the reaction Ta(NH2)Cp(CO)2* → Ta(NH2)Cp(CO)* + CO* on N-terminated ε-TaN(10-11) was studied in rev-vdW-DF2, where its d(Ta–C) at the transition state for the bond being cleaved equals 3.35 Å, its magnitude of the TS imaginary frequency with the slab atoms held fixed equals 132 cm⁻¹, its Bader charge on the adsorbate in the transition state (net) equals -1.72 e and its ZPVE correction to the forward barrier height equals -0.03 eV.

Within HSE06 ΔSCF on r2SCAN+rVV10 geometries, a C atom (bonded to 2 H, O and C) of intact adsorbed EtOH on bare amorphous Al2O3 (coverage 0.90 per nm²) (remark: one small patch, and a learned potential made the glass; at best metastable, as a reacted form is lower) is found to have a C 1s binding energy (referenced to the vacuum level of the adsorbate-free surface, calibrated to one measured line) of 293.37 eV.

dicobalt hexacarbonyl tert-butylacetylene adsorbed on GaN(0001), with OH on three in four of the top Ga atoms and H2O on the rest (adsorbed without dissociation, 0.95/nm²) was studied in rev-vdW-DF2//r2SCAN+rVV10 (remark: not checked against measurements; the slab has an unscreened polarization field; the surface is metastable, as it has a lower form), where its ΔE_ads (negative means binding) equals -0.79 eV.

Within HSE06, a defect pair of O on the N site and Ti on the Al site in 2H-AlN (charge -1, spin 3/2, about C1 symmetry, nucleus: Al with 3 N at 1.90 to 1.95 Å and 1 O at 1.91 Å, 2.85 Å from the atom with the most spin) is found to have an aluminum-27 nuclear quadrupole coupling eQV_zz/h of 6.06 MHz, a quadrupolar asymmetry parameter η_Q of 0.38, an integrated spin magnetization in the atom's Voronoi volume of 0.212 electrons, a N_s↑ − N_s↓ in the atom's PAW sphere of 0.014 electrons, a p-orbital spin population in the atom's PAW sphere of 0.032 electrons and a d-orbital spin population in the atom's PAW sphere of 0.019 electrons.

the protonolysis channel of the gas-phase RuF5 + (CH3)3CNH2 reaction leading to Ru((CH3)3CNH)F4 + HF was studied in ωB97X-D3(BJ), where its Ru–F interatomic distance for the bond that reacts in the first reactant equals 1.83 Å, its Ru-F Mayer BO (reacting bond, reactant 1) equals 0.89, its Hirshfeld atomic charge on ruthenium in reactant 1 equals 1.02 e, its d(H–N) of the reacting bond in the second reactant equals 1.02 Å and its Mayer bond order (MBO) of the reactive H–N bond in the second reactant equals 0.99.

substitutionally doped 2H-WS2 (P63/mmc, Se on S, site fraction 6.25%, N_Se = 2.3×10²¹ cm⁻³) (layered crystal in bulk form, neutral dopant superlattice, r2SCAN+rVV10 cell parameters of the undoped host, SOC excluded) was studied in HSE06 on r2SCAN+rVV10 geometries (remark: not checked against measurements), where its conduction band velocity normalized to the undoped band's at the level one electron per dopant would reach (corrected for the dopant array's band folding) equals 1.04, its spectral weight of the unfolded conduction band at the hypothetical E_F for n = N_dopant equals 99 %, its selenium admixture in the conduction band at the level reached if each dopant gave one electron equals 2.9 % and its site-projected conduction-band weight (replaced atom, before doping, at the level reached with one electron per dopant) equals 2.6 %.

Pd on the Hf site in monoclinic HfO2 in P2_1/c (charge -1, spin 1/2, about C1 symmetry, nucleus: O with 1 Pd at 1.97 Å and 2 Hf at 2.02 to 2.11 Å, 1.97 Å from the atom with the most spin) was studied in DD-PBE0 on HSE06 geometries, where its isotropic hyperfine interaction with the oxygen-17 nucleus equals -15.7 MHz, its anisotropic ¹⁷O hyperfine coupling constant b (A∥ = a + 2b) equals -4.26 MHz, its electric quadrupole interaction constant eQV_zz/h of O-17 equals -6.10 MHz and its integrated spin magnetization in the atom's Voronoi volume equals 0.021 electrons.

Within RPBE//rev-vdW-DF2, the surface reaction Al(Me-amd)I2(ads) → Al(Me-amd)I(ads) + I(ads) on IrAl(110) with Al/Ir termination (Me-amd: N,N'-dimethylacetamidinate) (remark: this method puts whole depositions too far uphill; an adsorbate has partly split) is found to have a reaction energy for separately adsorbed reactants and products of -1.16 eV.